Calculated properties

crystal & symmetry & system & theory & remark & result \\
\hline
KCoCl$_{3}$ & - & (10$\bar{1}$0)-oriented slab, about 12 Å thick (on the ordered crystal's own axes) & HSE06 & doubtful & electron affinity χ 2.71 eV \\
Hf$_{2}$ZrC$_{2}$N & P3m1 & - & LDA & - & density of electronic states g(E) within roughly 0.2 eV on either side of the Fermi level 0.169 states/eV per atom \\
GeSi8C & Cm & neutral Si-on-Ge antisite, 60-atom cell & HSE06 & - & computed largest E$_{g}$ near the Fermi energy 0.317 eV; computed HOMO-LUMO energy gap ΔE$_{HL}$ 0.317 eV \\
AuSnInSe$_{3}$ & Cmcm & Pb-on-Sn substitution, 1 in 6 & HISS+SOC & - & computed largest E$_{g}$ near the Fermi energy 1.072 eV; computed HOMO-LUMO energy gap ΔE$_{HL}$ 1.072 eV \\
Pb2HfRuO6 & I4/m & (100) surface, 11.3 Å film & TM & doubtful: the cell may not be fully relaxed & vacuum work function 4.59 eV \\
BaRh$_{2}$GaAs & I4mm & - & vdW-DF2 & - & density of electronic states g(E) within roughly 0.4 eV on either side of the Fermi level 0.356 states/eV per atom \\
Sr2Pd4PSb3 & P-4m2 & As substituting for P, 1 in 4 & PET-OMat-S (machine-learned potential) & - & substitution energy -0.26 eV \\
RbMnVBr6 & P312 & - & PBEsol & without LO-TO splitting & maximum zone-center phonon frequency (no LO-TO splitting) 259 cm^-1 \\
La2AuP2O & C2/m & - & HSE06 & doubtful: it includes the strain energy of another functional's geometry & heat of formation -1.89 eV/atom \\
Pt$_{2}$S$_{3}$ & R$\bar{3}$m & neutral S vacancy (site 1 of 3), 30-atom cell, S-rich & rVV10 & - & defect formation enthalpy ΔH$_{f}$ 2.05 eV \\
Cs$_{2}$OsCl$_{6}$(111) & Fm$\bar{3}$m & 11.7 Å film & PBEsol+SOC & doubtful: it includes the strain energy of another functional's geometry & surface formation energy 0.08 J m-2 \\
Ga$_{2}$SiSe(110) & I$\bar{4}$2d & 4.0 Å film & r²SCAN+rVV10 & - & electron affinity χ 3.85 eV \\
Cs2AgCoI4Cl2 & C2/m & - & HSE06 & - & computed E$_{gap}$ 1.48 eV \\
cubic antiperovskite Ba$_{3}$SnN & - & - & r2SCAN & - & density of electronic states g(E) within roughly 0.4 eV on either side of the Fermi level 1.170 states/eV per atom \\
Sr$_{2}$Ca$_{2}$Mg & I4/mmm & - & PET-OMAD-S (machine-learned potential) & - & arithmetic mean of the Voigt and Reuss shear moduli 8.67 GPa; VRH Young's modulus 22.11 GPa; single-crystal elastic constant C11 27.60 GPa; single-crystal elastic constant C12 7.73 GPa; single-crystal elastic constant C13 14.58 GPa; single-crystal elastic constant C33 18.39 GPa \\
NbMoS$_{2}$Se$_{2}$ & P3m1 & Sb-on-Se substitution (next to 3 Nb), 1 in 8 & r²SCAN+rVV10 & - & density of electronic states g(E) within roughly 0.4 eV on either side of the Fermi level 0.303 states/eV per atom \\